ωB97M-V//ωB97X-D3(BJ) gives gaseous AlH2(AsH3) (name: (arsine)dihydridoaluminium) (remark: not checked against measurements) a vertical ionization energy of 6.58 eV, an adiabatic ionisation energy of 5.81 eV, an electron affinity at the fixed neutral geometry of 0.53 eV, an adiabatic electron affinity (EA_a) of 1.01 eV and an anion vertical detachment energy of 1.29 eV.

B2GP-PLYP-D3(BJ)//ωB97X-D3(BJ) gives gaseous BiF4 (name: bismuth tetrafluoride) (remark: not checked against measurements) a vertical ionization energy of 11.49 eV, an adiabatic ionisation energy of 11.18 eV, an electron affinity at the fixed neutral geometry of 4.53 eV, an adiabatic electron affinity (EA_a) of 5.40 eV and an anion vertical detachment energy of 5.98 eV.

ωB97M-V//ωB97X-D3(BJ) gives gaseous WO2(NEtMe)2 (name: bis(ethylmethylamido)dioxotungsten) (remark: not checked against measurements) a vertical ionization energy of 8.32 eV, an adiabatic ionisation energy of 8.05 eV, an adiabatic electron affinity (EA_a) of 0.62 eV and an anion vertical detachment energy of 1.66 eV.

B2GP-PLYP-D3(BJ)//ωB97X-D3(BJ) gives gaseous Si(NMe2)3(OiPr) (name: tris(dimethylamino)(isopropoxy)silane) (remark: not checked against measurements) a vertical ionization energy of 7.89 eV and an adiabatic ionisation energy of 7.13 eV.

B2GP-PLYP-D3(BJ)//ωB97X-D3(BJ) gives gaseous OsOF2 (name: difluorooxoosmium) (remark: not checked against measurements) a vertical ionization energy of 10.09 eV, an adiabatic ionisation energy of 9.91 eV, an electron affinity at the fixed neutral geometry of 1.52 eV, an adiabatic electron affinity (EA_a) of 2.21 eV and an anion vertical detachment energy of 2.91 eV.

r2SCAN-D4//ωB97X-D3(BJ) gives gaseous GeS2 (name: germanium disulfide) (remark: this method's mean absolute error is over its lab check's limit) a vertical ionization energy of 9.86 eV.

r2SCAN-D4//ωB97X-D3(BJ) gives gaseous RhMeCl2 (name: dichloro(methyl)rhodium) (remark: not checked against measurements; a ground state's spin is unsure) a vertical ionization energy of 9.25 eV, an adiabatic ionisation energy of 9.28 eV, an electron affinity at the fixed neutral geometry of 2.85 eV and an adiabatic electron affinity (EA_a) of 2.99 eV.

PBE0-D3(BJ)//ωB97X-D3(BJ) predicts that gaseous [AlH3]2 (name: aluminium trihydride dimer) has a vertical ionization energy of 10.60 eV and an adiabatic ionisation energy of 9.37 eV.